First-principles data

crystal; space group; system; method; remark; result
tetragonal TiV4Si3; I4/mcm; -; DFT-LDA; -; D(E) averaged from about 0.4 eV below to about 0.4 eV above EF 0.858 states/eV per atom
Rh3IrO8; C2/m; neutral O vacancy (site 3 of 3), 24-atom cell; optB88-vdW; -; D(E) averaged from about 0.4 eV below to about 0.4 eV above EF 0.588 states/eV per atom
Sr2Li2AlSn; P63mc; -; DFT (PBEsol); -; "D(E) averaged from about 0.4 eV below to about 0.4 eV above EF 0.425 states/eV per atom; E_mix (ref. SrLiSn and SrLiAl, both P63/mmc) -10.52 meV atom⁻¹"
Rh; Fm-3m; neutral B interstitial, 27-atom cell; DFT (PBEsol); -; D(E) averaged from about 0.4 eV below to about 0.4 eV above EF 1.319 states/eV per atom
trigonal BaSi2; P-3m1; neutral Ba interstitial, 54-atom cell; PBE+D3(BJ); -; D(E) averaged from about 0.4 eV below to about 0.4 eV above EF 0.343 states/eV per atom
TiNbSiGe; Pmmn; -; DFT (PBE); -; D(E) averaged from about 0.4 eV below to about 0.4 eV above EF 0.517 states/eV per atom
orthorhombic HfAlN; Pmn2_1; point defect C_N, 25% C; r2SCAN meta-GGA; -; D(E) averaged from about 0.4 eV below to about 0.4 eV above EF 0.152 states/eV per atom
CaF2-type CoSi2; -; point defect Ni_Co, 1 in 8; DFT-LDA; -; D(E) averaged from about 0.4 eV below to about 0.4 eV above EF 0.309 states/eV per atom
tetragonal NbMoAl6; P4/mmm; -; PW91; doubtful; D(E) averaged from about 0.4 eV below to about 0.4 eV above EF 0.387 states/eV per atom
hexagonal La3Si3Sb; P-6m2; point defect Sn_Sb, 1 in 4; DFT (PBEsol); -; D(E) averaged from about 0.4 eV below to about 0.4 eV above EF 0.513 states/eV per atom
W2Ti2C3Si; P-3m1; -; DFT (PBE); -; D(E) averaged from about 0.4 eV below to about 0.4 eV above EF 0.396 states/eV per atom
WN; P63mc; (10-10) surface, 7.5 Å film; DFT (PBE); -; D(E) averaged from about 0.4 eV below to about 0.4 eV above EF 0.566 states/eV per atom
ZrCl; -; sheet; DFT (PBE); doubtful; D(E) averaged from about 0.4 eV below to about 0.4 eV above EF 0.238 states/eV per atom
hexagonal Zr2Mo2C3Si; P6_3mc; -; DFT (PBEsol); -; D(E) averaged from about 0.4 eV below to about 0.4 eV above EF 0.371 states/eV per atom
hexagonal Nb2S3Se; P-6m2; neutral point defect V_Nb (site 1 of 3), 36-atom cell; optB88-vdW; doubtful; D(E) averaged from about 0.4 eV below to about 0.4 eV above EF 0.700 states/eV per atom
trigonal Zr2NbC2N; P-3m1; point defect Ta_Nb, 1 in 4; r²SCAN+SOC; -; D(E) averaged from about 0.4 eV below to about 0.4 eV above EF 0.252 states/eV per atom